When Ag₅Ca₂Ga₂ (P4/mmm, #123) is calculated with r2SCAN, the CIE L* is 88, the CIE a* is -1, the b* coordinate in CIELAB colour space is 5 and the chroma (C*ab) is 5.